DFT results

## cubic vacancy-ordered double perovskite rubidium hexaiodostannate(IV)
r2SCAN+rVV10 with independent particles and HSE06's gap, at long wavelengths results
zero-frequency birefringence at the independent-particle level: 0.000
long-wavelength refractive index (IPA): 2.18

## SnF3 in R-3
r2SCAN with independent particles and HSE06's gap, at long wavelengths results
zero-frequency birefringence at the independent-particle level: 0.018
long-wavelength refractive index (IPA): 1.61

## NbTeI in R3m
r2SCAN+rVV10 with independent particles and G0W0's gap, at long wavelengths results
zero-frequency birefringence at the independent-particle level: 0.799
long-wavelength refractive index (IPA): 3.63

## HgCd2Br6 in P-31m
r2SCAN+rVV10 with independent particles and HSE06's gap, at long wavelengths results
zero-frequency birefringence at the independent-particle level: 0.030
long-wavelength refractive index (IPA): 2.07

## HgZnGeS4 in I-4
r2SCAN with independent particles and HSE06's gap, at long wavelengths results
zero-frequency birefringence at the independent-particle level: 0.057
long-wavelength refractive index (IPA): 2.42

## Li3SrAlTe4 in P-43m
r2SCAN with independent particles and HSE06's gap, at long wavelengths results
zero-frequency birefringence at the independent-particle level: 0.000
long-wavelength refractive index (IPA): 2.19

## KCa4Ta3S12 in I-42d
r2SCAN with independent particles and HSE06's gap, at long wavelengths results
zero-frequency birefringence at the independent-particle level: 0.048
long-wavelength refractive index (IPA): 2.21

## Ca3SnH2 in Cmcm
r2SCAN with independent particles and r2SCAN's gap, at long wavelengths results
zero-frequency birefringence at the independent-particle level: 0.264
long-wavelength refractive index (IPA): 3.48

## CsAg3S2 in C2/m
r2SCAN+rVV10 with independent particles and HSE06's gap, at long wavelengths results
zero-frequency birefringence at the independent-particle level: 0.062
long-wavelength refractive index (IPA): 2.55

## NaNbTe2 in P63/mmc
r2SCAN+rVV10 with independent particles and G0W0's gap, at long wavelengths results
zero-frequency birefringence at the independent-particle level: 0.845
long-wavelength refractive index (IPA): 3.64

## RbBrF6 (rubidium hexafluorobromate(V)) in R-3m
r2SCAN with independent particles and HSE06's gap, at long wavelengths results
zero-frequency birefringence at the independent-particle level: 0.017
long-wavelength refractive index (IPA): 1.70

## KBrCl4 in I4/mcm
r2SCAN+rVV10 with independent particles and HSE06's gap, at long wavelengths results
zero-frequency birefringence at the independent-particle level: 0.356
long-wavelength refractive index (IPA): 2.14